Computed values

| formula | space group | method | B_0 [GPa] |
|---|---|---|---|
| AgSr2Sb | R-3m, #166 | PBEsol | 38 |
| Ti2Nb2VN5 | P3m1 | PBEsol | 311 |